DFT results

Q: What does r2SCAN+rVV10 give for a substrate-free film of 4 cation planes cut parallel to (100) from a halite-type GaN crystal (Fm-3m) (clean slab) (remark: not checked against measurements)?
A: The eff. coordination no., cation layer 1 from the surface, avg. of both faces is 5.0 and the eff. coordination no., cation layer 2 from the surface, avg. of both faces is 6.0.

Q: What does r2SCAN+rVV10 give for a free-standing α-Al2O3(0001) slab (corundum, R-3c) with 5 cation layers (pristine surface, indexed using lattice parameters 4.8, 4.8 and 13.0 Å) (remark: not checked against measurements)?
A: The eff. coordination no., cation layer 1 from the surface, avg. of both faces is 4.3, the eff. coordination no., cation layer 2 from the surface, avg. of both faces is 5.9 and the eff. coordination no., cation layer 3 from the surface, avg. of both faces is 5.7.

Task: estimate the r2SCAN+rVV10 result for a freestanding anatase (I41/amd) TiO2 (101) slab with 4 cation layers (2×1 slab, coverage of 1 NH3 per 39 Å² on each face) (remark: not checked against measurements; sensitive to the arrangement of H).
Answer: effective coordination number (ECN) in cation layer 1, counting from the face with higher E_vac 5.3, effective coordination number (ECN) in cation layer 2, counting from the face with higher E_vac 5.9, effective coordination number (ECN) in cation layer 3, counting from the face with higher E_vac 5.9 and effective coordination number (ECN) in cation layer 4, counting from the face with higher E_vac 5.3

Q: What does r2SCAN+rVV10 give for a free-standing (112) film of 16 cation layers cut from tetragonal (P42/nmc) HfO2 (indexed on a 3.6 × 3.6 × 5.2 Å cell, bare, held to its symmetry) (remark: not checked against measurements; keeps its phase only while its symmetry is held)?
A: The eff. coordination no., cation layer 1 from the surface, avg. of both faces is 5.2, the eff. coordination no., cation layer 2 from the surface, avg. of both faces is 6.4, the eff. coordination no., cation layer 3 from the surface, avg. of both faces is 6.5, the eff. coordination no., cation layer 4 from the surface, avg. of both faces is 7.0, the eff. coordination no., cation layer 5 from the surface, avg. of both faces is 6.9 and the eff. coordination no., cation layer 6 from the surface, avg. of both faces is 6.6.

Task: estimate the r2SCAN+rVV10 result for an M-phase (P21/c) ZrO2 (-101) film with 5 layers of metal ions and vacuum on both sides (clean slab) (remark: not checked against measurements).
Answer: eff. coordination no., cation layer 1 from the surface, avg. of both faces 4.8, eff. coordination no., cation layer 2 from the surface, avg. of both faces 6.8 and eff. coordination no., cation layer 3 from the surface, avg. of both faces 6.9

Task: estimate the r2SCAN+rVV10 result for a freestanding (011)-oriented antipolar Pbca Hf0.5Zr0.5O2 thin film with a thickness of 7 cation layers (Miller indices referred to a 10.0 × 5.2 × 5.1 Å cell, alternating Hf and Zr planes, clean surface) (remark: not checked against measurements).
Answer: effective coordination number (ECN) in cation layer 1, counting from the face with higher E_vac 4.7, effective coordination number (ECN) in cation layer 2, counting from the face with higher E_vac 6.2, effective coordination number (ECN) in cation layer 3, counting from the face with higher E_vac 6.8, effective coordination number (ECN) in cation layer 4, counting from the face with higher E_vac 6.8, effective coordination number (ECN) in cation layer 5, counting from the face with higher E_vac 6.8 and effective coordination number (ECN) in cation layer 6, counting from the face with higher E_vac 6.2

Q: What does r2SCAN+rVV10 give for an isolated slab of 6 cation layers cleaved from bulk rutile GeO2 (P42/mnm) along the (100) plane (clean slab) (remark: not checked against measurements)?
A: The eff. coordination no., cation layer 1 from the surface, avg. of both faces is 4.8, the eff. coordination no., cation layer 2 from the surface, avg. of both faces is 6.0 and the eff. coordination no., cation layer 3 from the surface, avg. of both faces is 6.0.

Task: estimate the r2SCAN+rVV10 result for a free-standing (100) film of 6 cation layers cut from cubic (fluorite, Fm-3m) CeO2 (with 1 NH3 taken up on each face per 29 Å² cell) (remark: not checked against measurements).
Answer: eff. coordination no., cation layer 1 from the surface, avg. of both faces 6.6, eff. coordination no., cation layer 2 from the surface, avg. of both faces 7.9 and eff. coordination no., cation layer 3 from the surface, avg. of both faces 8.0

Task: estimate the r2SCAN+rVV10 result for a free-standing (001) film of 6 cation layers cut from β (C2/m) Ga2O3 (indexed on a 12.2 × 3.0 × 5.8 Å cell, at +2% biaxial strain, bare) (remark: not checked against measurements).
Answer: eff. coordination no., cation layer 1 from the surface, avg. of both faces 3.7, eff. coordination no., cation layer 2 from the surface, avg. of both faces 4.5 and eff. coordination no., cation layer 3 from the surface, avg. of both faces 4.9

Q: What does r2SCAN+rVV10 give for free-standing wz-AlN(0001) (bulk space group P6_3mc, thickness of 6 cation layers) (clean slab) (remark: not checked against measurements; it may have no barrier to the lower form; only metastable)?
A: The layer-resolved ECoN, cation layer 1 from the positive (P+) polar surface is 3.0, the layer-resolved ECoN, cation layer 2 from the positive (P+) polar surface is 3.9, the layer-resolved ECoN, cation layer 3 from the positive (P+) polar surface is 3.9, the layer-resolved ECoN, cation layer 4 from the positive (P+) polar surface is 3.9, the layer-resolved ECoN, cation layer 5 from the positive (P+) polar surface is 3.9 and the layer-resolved ECoN, cation layer 6 from the positive (P+) polar surface is 3.8.

Task: estimate the r2SCAN+rVV10 result for a free-standing (11-20) film of 8 cation layers cut from hexagonal (P-3m1) La2O3 (pristine surface, indexed using lattice parameters 3.9, 3.9 and 6.1 Å) (remark: not checked against measurements).
Answer: eff. coordination no., cation layer 1 from the surface, avg. of both faces 4.1, eff. coordination no., cation layer 2 from the surface, avg. of both faces 6.4, eff. coordination no., cation layer 3 from the surface, avg. of both faces 6.1 and eff. coordination no., cation layer 4 from the surface, avg. of both faces 5.8

Task: estimate the r2SCAN+rVV10 result for an isolated slab of 6 cation layers cleaved from bulk rutile SnO2 (P42/mnm) along the (101) plane (with 1 adsorbed HF per face in a 27 Å² surface unit cell) (remark: not checked against measurements).
Answer: eff. coordination no., cation layer 1 from the surface, avg. of both faces 5.3, eff. coordination no., cation layer 2 from the surface, avg. of both faces 6.0 and eff. coordination no., cation layer 3 from the surface, avg. of both faces 6.0

Task: estimate the r2SCAN+rVV10 result for a substrate-free film of 8 cation planes cut parallel to (100) from a halite-type MgO crystal (Fm-3m) ((2×2) surface cell, 1 extra O in peroxide form per face per 35 Å²) (remark: not checked against measurements).
Answer: eff. coordination no., cation layer 1 from the surface, avg. of both faces 5.4, eff. coordination no., cation layer 2 from the surface, avg. of both faces 6.0, eff. coordination no., cation layer 3 from the surface, avg. of both faces 6.0 and eff. coordination no., cation layer 4 from the surface, avg. of both faces 6.0